First-principles data

Crystal	Symmetry	Method	Remark	Average electron effective mass [m_e]
ordered HfS$_{1.5}$Se$_{0.5}$	P2$_1$/m	r²SCAN+rVV10	doubtful	0.57
Br6 Ge1 Pb1 Sn1	P312	r²SCAN+rVV10	-	0.39